{"compound": "ordered In0.25Al0.75As0.5Sb0.5", "space_group": "R3m, no. 160", "system": "(0001) biaxial strain, ε = -3%", "method": "PBEsol", "minimum optical phonon frequency ω_min at the Γ point (imaginary modes negative) [1/cm]": 36.98}
{"compound": "Ga4As2BiP", "space_group": "I-4, no. 82", "system": "(110) biaxial strain, ε = +1.6%", "method": "PBEsol", "minimum optical phonon frequency ω_min at the Γ point (imaginary modes negative) [1/cm]": 60.00}
{"compound": "VS2", "space_group": "R3m, no. 160", "system": "-3.6% axial strain in the [1-100] direction", "method": "r2SCAN+D3(BJ)", "minimum optical phonon frequency ω_min at the Γ point (imaginary modes negative) [1/cm]": 218.0}
{"compound": "SrTaP2O8", "space_group": "C2/m", "system": "on the lattice of SrVP2O8", "method": "PET-OMat-S (machine-learned potential)", "minimum optical phonon frequency ω_min at the Γ point (imaginary modes negative) [1/cm]": -39.19}
{"compound": "PdHgS2", "space_group": "P3m1", "method": "PBEsol", "minimum optical phonon frequency ω_min at the Γ point (imaginary modes negative) [1/cm]": 21.35}
{"compound": "SrTiSi2O7", "space_group": "Cmcm, no. 63", "system": "ε = +1.5% along [001], all other strain components zero", "method": "r2SCAN", "minimum optical phonon frequency ω_min at the Γ point (imaginary modes negative) [1/cm]": 71.97, "average high-frequency dielectric constant": 3.071, "long-wavelength index of refraction (isotropic average)": 1.752}
{"compound": "Au2LiZn4", "space_group": "R-3m, no. 166", "method": "PET-MAD-S 1.6 (machine-learned potential)", "minimum optical phonon frequency ω_min at the Γ point (imaginary modes negative) [1/cm]": 26.84}
{"compound": "Mg2Cd3ZnSe6", "space_group": "C222, no. 21", "method": "PBEsol", "minimum optical phonon frequency ω_min at the Γ point (imaginary modes negative) [1/cm]": 44.94}
{"compound": "tetragonal WO3", "space_group": "P4/ncc, no. 130", "system": "+1.5% axial strain in the [110] direction", "method": "PET-OMAD-S (machine-learned potential)", "minimum optical phonon frequency ω_min at the Γ point (imaginary modes negative) [1/cm]": -150.7}
{"compound": "Co4S3OCl4", "space_group": "P3m1, no. 156", "system": "constrained to the Ir4S3OCl4 lattice", "method": "r2SCAN+rVV10", "remark": "doubtful", "minimum optical phonon frequency ω_min at the Γ point (imaginary modes negative) [1/cm]": -114.1}
{"compound": "LuTaO4", "space_group": "P2/c, no. 13", "method": "HSE06", "minimum optical phonon frequency ω_min at the Γ point (imaginary modes negative) [1/cm]": 84.43}
{"compound": "BaZrAs2O8", "space_group": "P-3, no. 147", "method": "PBEsol", "minimum optical phonon frequency ω_min at the Γ point (imaginary modes negative) [1/cm]": 34.01, "average high-frequency dielectric constant": 3.482, "long-wavelength index of refraction (isotropic average)": 1.866, "optical birefringence (extraordinary minus ordinary)": -0.012}
{"compound": "wurtzite InSb", "space_group": "P63mc, no. 186", "method": "PBEsol", "minimum optical phonon frequency ω_min at the Γ point (imaginary modes negative) [1/cm]": 28.09}
{"compound": "double perovskite Ca3WO6", "system": "+2.25% shear deformation between [100] and [010]", "method": "r2SCAN", "minimum optical phonon frequency ω_min at the Γ point (imaginary modes negative) [1/cm]": 73.13, "average high-frequency dielectric constant": 4.045, "long-wavelength index of refraction (isotropic average)": 2.011}
{"compound": "CaGa2As2O7", "space_group": "R32, no. 155", "method": "HSE06", "minimum optical phonon frequency ω_min at the Γ point (imaginary modes negative) [1/cm]": 48.90}
{"compound": "Na2PbSnCl6", "space_group": "R3, no. 146", "system": "ε = -3% along [0001], all other strain components zero", "method": "r2SCAN", "minimum optical phonon frequency ω_min at the Γ point (imaginary modes negative) [1/cm]": 53.75, "average high-frequency dielectric constant": 3.449, "long-wavelength index of refraction (isotropic average)": 1.857, "optical birefringence (extraordinary minus ordinary)": -0.019}